First-principles data

With r2SCAN+rVV10 with HSE06 band edges, we obtain for Cmcm TiSi2(021) on Fm-3m CaF2(111) (remark: this method failed a lab check: a barrier's change between two metals on one substrate) an electron Schottky barrier of 3.71 eV and a hole Schottky barrier of 5.78 eV.
With r2SCAN+rVV10, we obtain for bilayer InOBr a work of adhesion of 0.221 J m-2, a shear stiffness of 14.8 GPa/nm and a z_min(upper-layer nuclei) − z_max(lower-layer nuclei) of 2.781 angstrom.